DFT results

Compound, Space group, Functional, Mean atomic volume [Å³ per atom]
Cu2WTe4, "I-42m, #121", r2SCAN+rVV10, 27.8
Mo3Cr2MnB4, Amm2, r²SCAN, 10.2